[r2SCAN] rhombohedral LiY2CuSe4 (space group R-3m): E_form = -1.68 eV per atom
[r2SCAN] tetragonal Mn4Ni2RhPd (space group I4/mmm): mass per unit volume = 8.64 g/cm³, energy above the convex hull of competing phases = 28 meV/atom, atomization energy per atom = 4.34 eV per atom, DOS at E_F = 0.54 per eV per atom